Computed values

According to r2SCAN, an O atom (neighbours Zn at 1.97 Å (which has 4 O), Zn at 1.98 Å (4 O), In at 2.09 Å (5 O), Zn at 2.27 Å (4 O); 2.37 Å from the defect) at an O vacancy (charge 0; the missing O was bonded to 1 In and 3 Zn; nearest metals Zn at 1.7 Å, Zn at 1.9 Å, In at 2.0 Å, Zn at 2.5 Å and Ga at 3.5 Å) in amorphous InGaZnO4 (remark: such values missed their lab check; a learned potential made the glass; it may ionize in a larger cell) has a ¹⁷O quadrupolar coupling constant C_Q of -2.06 MHz and a quadrupolar asymmetry parameter ηQ of 0.57. According to transition-state theory on rev-vdW-DF2//r2SCAN+rVV10 (no better than guessing on published processes), the initial uptake of bis(tert-butylimido)bis(dimethylamido)molybdenum after the inhibitor aniline (100 Pa; a full layer wherever it stays) on bare (100) face of TiN vs. amorphous SiO2 with 4.1 OH per nm² (precursor gas at 10 Pa) (remark: this method missed its lab check on sticking probabilities; first steps on ideal surfaces, not a film's selectivity; one patch of a glass that a learned potential made; the slab has a lower form; this approach missed its lab check on selectivity; uptake on SiO2 may be too high; uptake on TiN(100) may be too low) has a base-10 logarithm of the TiN(100)-to-SiO2 uptake rate ratio at 150 °C of -73.1, a base-10 logarithm of the TiN(100)-to-SiO2 uptake rate ratio at 250 °C of -61.2 and a base-10 logarithm of the TiN(100)-to-SiO2 uptake rate ratio at 350 °C of -53.2. According to rev-vdW-DF2//r2SCAN+rVV10, the etch step (*Si)2SiF2 + HF(g) + H2O(g) → (*Si)SiF3 + *SiH + H2O(g) (HF breaking the Si-Si back bond, with H2O as the proton's relay; once the site has reacted with 1 HF) on Si(111), with one H on each top Si atom (1.15 nm² cell) (remark: not checked against measurements) has a joint adsorption energy of both molecules prior to reaction, with negative values for bound states of -0.71 eV, a ΔE_rxn (separated reactants → separated products) of -1.07 eV, a ΔE_rxn (separated reactants → adsorbed products, before desorption) of -1.25 eV and a desorption energy of the gaseous reaction product of 0.18 eV. At the LAK on r2SCAN geometries level, an O atom (bonded to 2 In and 1 Ga; 2.42 Å from the defect) at an O vacancy holding two H (charge +2; as one H on metal and a hydroxyl; the missing O was bonded to 1 In and 3 Zn; nearest metals Zn at 1.7 Å, Zn at 2.2 Å, Zn at 2.2 Å, In at 2.5 Å and Zn at 3.0 Å) in amorphous In-Ga-Zn-O (In:Ga:Zn = 2:1:3) (remark: such values missed their lab check; a learned potential made the glass) shows a ¹⁷O quadrupolar coupling constant C_Q of 4.60 MHz. At the r2SCAN level, an In atom (bonded to 4 O and 1 H; to 6 O without the defect; 2.02 Å from the defect) at an O vacancy holding one H (charge -1; as H on metal; the missing O was bonded to 3 In; nearest metals In at 2.0 Å, In at 2.0 Å, In at 2.2 Å, In at 3.3 Å and In at 3.8 Å) in a-InZnO (In:Zn = 2:1) (remark: not checked against measurements; a learned potential made the glass; the structure isn't a minimum in HSE06; it may ionize in a larger cell; metals trap two of the electrons, and in HSE06 such forms are almost never as stable as charge +1; includes a lasting rearrangement of the glass; without the cell's charged background, about 0.2 eV higher per unit of positive charge; with the core hole its sign may differ) shows an initial-state indium 1s core-electron binding energy minus its mean value in the film without defects of 0.26 eV and a change in the atom's initial-state In 1s binding energy on introducing the defect of 0.65 eV. At the HSE06 (partly with r2SCAN force constants) + T-matrix and Boltzmann transport level, Cu on Al's site in zinc-blende AlAs (F-43m) (charge -2, no free-carrier scattering) (remark: the same calculation in r2SCAN missed its lab check on dopants that give free carriers; the defect's scattering is probably a little low) shows a 300 K lattice thermal conductivity at a defect density of 1E17 cm-3 of 99.8 W/mK, a phonon thermal conductivity at 300 K and a defect density of 1 × 10¹⁸ cm⁻³ of 96.9 W/mK, a κph (T = 300 K, n_def = 1 × 10¹⁹ cm⁻³) of 79.3 W/mK, a κ_latt(300 K) at a defect concentration of 1×10²⁰ cm⁻³ of 41.0 W/mK and a phonon thermal conductivity at 300 K and a defect density of 1 × 10²¹ cm⁻³ of 16.4 W/mK. According to DD-r2SCAN, a H_i-H_i pair in monoclinic HfO2 (lowest-energy configuration for each charge state) (remark: not checked against measurements) has an algebraically smallest eigenvalue of Pij, the elastic dipole tensor, in the 0 charge state (positive if the crystal expands) of 3.5 eV, a second-largest principal component of the elastic dipole tensor for charge state 0 (positive if the defect expands the lattice) of 4.7 eV and a largest eigenvalue of the defect force-dipole tensor at charge 0 (positive when the defect expands the lattice) of 7.3 eV. According to r2SCAN, an Al_Si-V_O pair in alpha-quartz SiO2 (charge state -1) (remark: such values missed their lab check; the frozen core may make Si's shifts 10 to 20% too large) has a Si 2p EB(defective) − EB(pristine) in the initial-state picture for an atom 1.9 Å from the defect centre of -1.77 eV, a Si 2p EB(defective) − EB(pristine) in the initial-state picture for an atom 3.3 Å from the defect centre of -1.30 eV, a Si 2p binding energy shift from the defect-free crystal in the initial-state approximation, for one atom 3.5 Å from the defect centre (lower value of 2 site types at this distance) of -1.32 eV, an initial-state Si 2p core-level binding energy shift relative to the pristine crystal for an atom 3.5 Å from the defect center (higher value of 2 inequivalent site types at that distance) of -1.20 eV and a Si 2p EB(defective) − EB(pristine) in the initial-state picture for an atom 3.8 Å from the defect centre of -0.83 eV. At the r2SCAN+rVV10 level, the reaction Si-O + NH3 → Si-NH2 + H-O of one molecule with one Si-O bond in organosilica glass (SiCOH) with Si:CH3 = 3:2 (model composition Si27C18O45H54) (scission of a representative 1.61 Å bond, with 4 O around the attacked silicon and 2 Si subtending 145° at the leaving oxygen) (remark: this method missed its lab check on reaction energies; the glass is a bond-switching model) shows a reaction energy relative to the gas-phase molecule and the pristine glass (negative = exothermic) of 0.63 eV. According to HSE06 on r2SCAN geometries, a Ga atom (bonded to 4 O at 1.82 to 1.88 Å) in amorphous In-Ga-Zn oxide (In:Ga:Zn = 2:2:1) (defect-free, quenched sample 7) (remark: such values missed their lab check; a learned potential made the glass) has a gallium-71 quadrupolar coupling C_Q of 16.9 MHz. According to r2SCAN+rVV10, the etch step *ZrF4 + *O + HF(g) + HF(g) → *ZrF4-F + *O-H + HF(g) (HF splitting its H-F bond over ZrF4 and O, with a second HF as the proton's relay) on fluorinated monoclinic ZrO2(-111), with 18.0 F per nm² (at a site with one Zr that starts bonded to O at 1.97, O at 1.99, O at 2.24, F at 2.02, F at 2.07, F at 2.16 and F at 2.36 Å, 1.33 nm² cell) (remark: the surface is metastable, as it has a lower form) has a highest occupied eigenvalue of the reacted slab, referenced to the vacuum level, with no gas-phase products present of -9.72 eV, a slab LUMO energy vs. vacuum after reaction, with any gas-phase product removed of -5.11 eV and a change in perpendicular dipole moment per cell from the starting surface to the end of the step (positive towards the vacuum, any evolved gas removed) of -0.10 e Å. According to rev-vdW-DF2//r2SCAN+rVV10, the etch step *WO2Cl + *Cl → WO2Cl2(g) (the W is an adatom, and takes Cl from the terrace) on W(110) with a terrace Cl coverage of 0.9 nm⁻² (surface area of 1.13 nm² per cell) (remark: not checked against measurements) has a net reaction energy after product desorption of 4.71 eV, a reaction energy with the adsorbed products as the final state of 0.75 eV and a desorption energy of the gaseous reaction product of 3.97 eV. According to PBE0-D3(BJ)//ωB97X-D3(BJ), the gas-phase dipolar dissociation e⁻ + YCl3(CO) → YCl3⁻ + CO⁺ + e⁻ (remark: not checked against measurements) has a thermochemical reaction threshold ΔE(0 K) of 13.05 eV. At the optB88-vdW//rev-vdW-DF2 level, the elementary step Al(N(CH3)2)(CH3)* → N(CH3)2* + Al(CH3)* on Al3Ta(110) with Al termination (remark: this method puts whole depositions too far uphill) shows a reaction energy relative to isolated adsorbed species, without coadsorbate interactions of 0.56 eV. According to LC-ωPBE-D3(BJ)/SMD//B3LYP-D4, the cleavage of the Si–N bond of the silicon nitride cluster model Si(NH2)2F-NHSiH3 by HF in aqueous solution (6 added explicit waters, c(etchant) = 1 mol/L, along the associative path) (remark: this method missed its lab check; in ωB97M-V/SMD it lies below a neighboring minimum, so is no barrier from that side) has a Gibbs free energy of TS3 (H transfer) relative to the separated reactants at 25 °C of -3.7 kJ mol⁻¹ and a relative Gibbs energy of TS4 (2 H transfers, 25 °C, separated reactants taken as zero) of -28.0 kJ mol⁻¹. At the rev-vdW-DF2 level, the reaction CH3CH2CH3(a) → CH3CH2CH2(a) + H(a) on PtSi(011), Si termination, b < a < c axis convention (remark: this method missed its lab check) shows an activation barrier relative to the adsorbed reactant of 1.21 eV and an ETS − E(gas-phase reactant) of 0.89 eV.